Simulation summary

Task: estimate the r2SCAN result for Al at the Σ5 (310)[001] symmetric tilt grain boundary in fcc Cu (substituting for Cu, 1.24 solute atoms per nm²).
Answer: d_min(Al-Cu) 2.59 Å, Bader charge of the Al solute 1.42 e and expansion normal to the boundary relative to the clean boundary 0.02 Å